Simulation summary

| Formula | System | Method | Remark | Result |
|---|---|---|---|---|
| silanol-terminated SiO2 (α-cristobalite, (101) face) with 4.9 single ≡Si–OH sites per nm² | N atom (in a molecule with no bond to the surface; bonded to 2 H and C; accepting an H bond from O) of intact adsorbed ethylenediamine, θ = 0.61 nm⁻² | r2SCAN ΔSCF on r2SCAN+rVV10 geometries | not checked against measurements | core-level N 1s binding-energy shift (relative to N bonded to 2 H and C in gaseous ethylenediamine, a mean over 2 such atoms) 1.11 eV; initial-state part of the N 1s shift (relative to N bonded to 2 H and C in gaseous ethylenediamine, a mean over 2 such atoms) 1.93 eV; final-state (screening) part of the N 1s shift (relative to N bonded to 2 H and C in gaseous ethylenediamine, a mean over 2 such atoms) -0.82 eV |
| 2H-WSe2 | Re–N defect pair (Re_W–N_Se), 2H polytype, at the measured lattice, charge 0, atom: N with 2 W at 2.02 Å and 1 Re at 2.03 Å, part of the defect | PBEsol ΔSCF on r2SCAN geometries | such values missed their lab check | N 1s core-level shift with respect to N_Se in the -1 charge state 0.57 eV |
| pseudomorphic Al0.25Ga0.75N on GaN(0001) | N atom (bonded to 4 Ga at 1.94 to 1.98 Å; 5.1 Å from the defect's centre; 1.6 Å into the GaN from the interface at the Ga face (0001) of GaN) at an N vacancy (charge +1; 3.5 Å into the Al0.25Ga0.75N from the interface at the Ga face (0001) of GaN) in a stack | PBEsol ΔSCF on HSE06 geometries | atoms' shifts narrowly missed their lab check; one small model of the interface; the alloy is an ordered stand-in | N 1s XPS chemical shift relative to the average binding energy inside defect-free GaN 0.35 eV; nitrogen 1s chemical shift excluding final-state screening, referred to the average photoemission line inside the GaN without the defect 0.39 eV; N 1s final-state shift vs. the average peak position in the interior of the pristine GaN -0.04 eV |
| AlN | Hf–Ge defect pair (Hf_Al–Ge_Al), charge 0, atom: N with 3 Al at 1.80 to 2.00 Å and 1 Hf at 2.00 Å, 2.0 Å from the defect | PBEsol ΔSCF on r2SCAN geometries | such values missed their lab check | N 1s core-electron binding energy shift (ΔCEBE) relative to the pristine lattice -1.33 eV |